Simulation summary

compound  system  method  remark  result
non-crystalline HfO2 with 6.7 surface OH groups per square nanometer  reaction O-[C4H12NSi]* + Hf(NO3)4 → O-Hf(NO3)3* + [C4H12NSi]NO3 at a full inhibitor layer of bis(dimethylamino)dimethylsilane (bound by SiMe2(NMe2)2 + H* → SiC4H12N* + C2H7N; 1.7 per nm²), 1.19 nm² surface unit cell, gas-phase pressure of 10 Pa  transition-state theory on r2SCAN+rVV10  not checked against measurements; an unconfirmed saddle; one patch of a glass that a learned potential made; with estimated vibrations  log10 of the net rate per site in s⁻¹ at 150 °C, ignoring competing reactions -20.1; log10 of the net rate per site in s⁻¹ at 250 °C, ignoring competing reactions -17.0; log10 of the net rate per site in s⁻¹ at 350 °C, ignoring competing reactions -14.9
Ru(0001) (clean surface)  reaction Ru(tmm)(CO)3 → Ru(tmm)(CO)2* + CO* (Ru(tmm)(CO)3 = tricarbonyl(trimethylenemethane)ruthenium) at a full inhibitor layer of p-toluidine (bound by toluidine → C7H8N* + ½ H2; 1.9 per nm²), less one molecule per cell,, 1.57 nm² surface unit cell, gas-phase pressure of 10 Pa  transition-state theory on rev-vdW-DF2//r2SCAN+rVV10  not checked against measurements; an unconfirmed saddle; with estimated vibrations  activation energy for reaction out of the adsorbed state from the Arrhenius equation at 250 °C 0.56 eV; log10 of the surface reaction rate constant relative to the adsorbed state, k in s⁻¹, T = 250 °C 7.7; log10 of the rate constant of the reverse reaction in s⁻¹ at 250 °C 6.3; log10 of the gross forward rate per site in s⁻¹ at 250 °C, not corrected for the reverse reaction 4.2
pristine (100) surface of TiN  reaction MoCl5 → MoCl4* + Cl* at a full inhibitor layer of diethyl disulfide (bound by Et2S2 → 2 C2H5S*; 2.8 per nm²), 1.78 nm² surface unit cell, gas-phase pressure of 10 Pa  transition-state theory on rev-vdW-DF2//r2SCAN+rVV10  not checked against measurements; from a constrained structure, not a true saddle; its electronic state is in doubt; the adsorbed precursor is ionized, so this holds only at about one per cell; the top may be a constrained point on the way into the layer; with estimated vibrations  activation energy for reaction out of the adsorbed state from the Arrhenius equation at 400 °C 0.69 eV; log10 of the surface reaction rate constant relative to the adsorbed state, k in s⁻¹, T = 400 °C 7.0; log10 of the gross forward rate per site in s⁻¹ at 400 °C, not corrected for the reverse reaction 1.9
alpha-cristobalite SiO2(101) with 4.9 surface NH2 sites/nm²  tricarbonyl(trimethylenemethane)ruthenium adsorbed, 1.63 nm² surface unit cell, gas-phase pressure of 10 Pa  transition-state theory on ωB97M-V//r2SCAN+rVV10  not checked against measurements; the slab has a lower form; the surface is metastable, as it has a lower form  log10 θ_eq of the intact molecule at 250 °C, neglecting reactions -8.1
W(110) (clean surface)  reaction Hf(NMe2)4 → Hf(NMe2)3* + NMe2* (Hf(NMe2)4 = tetrakis(dimethylamido)hafnium) at a full inhibitor layer of butyltrihydroxysilane (bound by Si(nBu)(OH)3 → SiC4H11O3* + ½ H2; 5.4 per nm²), lateral cell area: 1.48 nm²  rev-vdW-DF2//r2SCAN+rVV10  not checked against measurements; a surface atom is drawn up, over an unknown barrier; from a constrained structure, not a true saddle; its electronic state is in doubt  E_TS − E(separated reactants) 12.76 eV; surface reaction barrier starting from the adsorbed state 13.25 eV; increase in TS energy caused by the inhibitor, relative to the uninhibited surface, each at its best site 15.76 eV
Cu(100) (clean surface)  bis(ethylcyclopentadienyl)ruthenium adsorbed on a full inhibitor layer of butanethiol (bound by BuSH → C4H9S* + ½ H2; 5.9 per nm²), less one molecule per cell,, 1.01 nm² surface unit cell, gas-phase pressure of 10 Pa  transition-state theory on rev-vdW-DF2//r2SCAN+rVV10  not checked against measurements; crowded by its periodic images; the reference layer relaxed to a lower form; with estimated vibrations  log10 θ_eq of the intact molecule at 250 °C, neglecting reactions -9.1